Calculated properties

With SG4, we obtain for CdHg5Se3Te3 (P3m1) a formation energy of -0.17 eV/atom.
Calculations on Hf3SSe4Te (P3m1) with r2SCAN+D3(BJ) yield a formation energy of -1.50 eV/atom.
Calculations on La2C2P4ClF (Pm) with r2SCAN+SOC yield a formation energy of -0.96 eV/atom.
With WC, we obtain for MgLaZnIn2 (I4mm) a formation energy of -0.34 eV/atom.
With optB88-vdW, we obtain for SrPdCuGe2 (I-4m2) a formation energy of -0.55 eV/atom.
Calculations on magnesium chromate (Cmcm) with DFT (PBEsol) yield a formation energy of -2.21 eV/atom. In the lab, MgCrO4 (phase not stated) shows a formation enthalpy of -321.1 kcal/mol (298 K).
With r2SCAN+rVV10, we obtain for VSn2S2Se4 (P3m1) a formation energy of -0.58 eV/atom.
Calculations on CaGeS2 (Pm) with optB86b-vdW yield a formation energy of -1.40 eV/atom.
With MS-B86bl, we obtain for ZrMo2N (P4/nmm) a formation energy of -0.80 eV/atom.
Calculations on ordered InAs0.75Sb0.25 (P3m1) with DFT (r2SCAN) yield a formation energy of -0.32 eV/atom.
Calculations on CaCdLaAg (P4mm) with hybrid DFT (HSE06) yield a formation energy of -0.32 eV/atom.
With DFT (r2SCAN), we obtain for AgAl2O3Cl (Cm) a formation energy of -2.31 eV/atom.
Calculations on Rh2PtAl (P4/mmm) with DFT (PBEsol) yield a formation energy of -0.55 eV/atom.
With HSE06+D3(BJ), we obtain for gallane (Immm) (remark: doubtful: it includes the strain energy of another functional's geometry) a formation energy of 0.32 eV/atom.
With r2SCAN+SOC, we obtain for ordered SnS0.2Se0.4Te0.4 (R3m) (remark: doubtful: it includes the strain energy of another functional's geometry) a formation energy of -0.33 eV/atom.
With vdW-DF-cx, we obtain for LiInSi2O6 (C222) (remark: doubtful: it includes the strain energy of another functional's geometry) a formation energy of -2.37 eV/atom.
With MS2, we obtain for ordered Cs1.5K0.5Se (P-4m2) (remark: doubtful: it includes the strain energy of another functional's geometry) a formation energy of -1.15 eV/atom.
Calculations on VRh (P2/m) with hybrid DFT (HSE06) yield a formation energy of -0.53 eV/atom.
Calculations on cesium dibromoiodide (R-3m) with PBEsol+D4 yield a formation energy of -1.30 eV/atom.
Calculations on V3NbN4 (I4/mmm) with DFT (r2SCAN) yield a formation energy of -1.12 eV/atom.
With WC, we obtain for YInGa2N4 (I-4) (remark: doubtful: it includes the strain energy of another functional's geometry) a formation energy of -0.57 eV/atom.
Calculations on TiMoGe4 (Cmmm) with OFR2 yield a formation energy of -0.20 eV/atom.
Calculations on In2Al2N3As (Cmm2) with hybrid DFT (HSE06) yield a formation energy of -0.34 eV/atom.
Calculations on Ba2SrPbSe4 (P2/m) with WC (remark: doubtful: it includes the strain energy of another functional's geometry) yield a formation energy of -1.68 eV/atom.
With DFT (PBEsol), we obtain for CdAsP (P3m1) a formation energy of 0.11 eV/atom.
With hybrid DFT (HSE06), we obtain for ZrMoTe4 (Pmmn) (remark: doubtful: it includes the strain energy of another functional's geometry) a formation energy of -0.55 eV/atom.
Calculations on FrMgI3 (P6_3/mmc) with SCAN yield a formation energy of -1.58 eV/atom.
Calculations on Hf2V3Pt (R-3m) with vdW-DF-C09 (remark: doubtful: it includes the strain energy of another functional's geometry) yield a formation energy of -0.45 eV/atom.
With OFR2, we obtain for BaHfSb2 (R-3m) a formation energy of -0.85 eV/atom.
With LAK, we obtain for TaVN2 (Pmn2_1) (remark: doubtful: it includes the strain energy of another functional's geometry) a formation energy of -0.86 eV/atom.
Calculations on ordered PbGe0.6Si0.4 (R3m) with DFT (PBEsol) yield a formation energy of 0.26 eV/atom.
Calculations on Ca2YS3 (P-3m1) with hybrid DFT (HSE06) (remark: doubtful: it includes the strain energy of another functional's geometry) yield a formation energy of -2.27 eV/atom.